crystal	symmetry	theory	cell volume per atom [Å^3/atom]
Sr2NbO3N	P2_1, no. 4	r²SCANh	14.8
Eu2BeGe3	P6/mmm, no. 191	r2SCAN	21.4